We ran harmonic transition-state theory on optB88-vdW//rev-vdW-DF2 on the dissociation of adsorbed Cp into cyclo[CCHCHCHCH]* and H* on the Al/Co-terminated CoAl(110) surface (remark: the same calculation in rev-vdW-DF2 missed its lab check on barriers) and found that its log10 of the forward rate constant in s⁻¹ (200 °C) is 7.0, its log10 of the forward rate constant in s⁻¹ (300 °C) is 8.2, its log10 of the forward rate constant in s⁻¹ (400 °C) is 9.1 and its log10 of the backward rate constant in s⁻¹ (300 °C, per site at unit coverages) is 7.8.